Computed values

According to r2SCAN+rVV10, an unsupported 6-cation-layer Hf0.5Zr0.5O2 (100) slab cleaved from the monoclinic P21/c phase (alternating Hf and Zr planes, 3 H2O adsorbed per 27 Å² cell on each surface) (remark: not checked against measurements) has a surface stress along the 5.21 Å cell edge (tensile positive) of -0.79 N/m, a surface stress τ transverse to the 5.21 Å unit-cell edge (τ > 0 tensile) of 0.77 N/m and an unsigned shear surface stress along the cell's 5.21 Å side of 0.54 N/m.